DFT results

Formula	System	Method	Remark	C44 [GPa]	C55 [GPa]	C66 [GPa]
polar orthorhombic (Pca21) ZrO2 with Mg on 3.12% of the cation sites and compensating vacancies on 1.56% of the O sites	(001) film at -1% biaxial strain, one quasi-random Zr31MgO63 cell, single domain, axis 1 the long one and 3 along the polarization as counted from fluorite	DFT (PBEsol)	not checked against measurements	77	81	118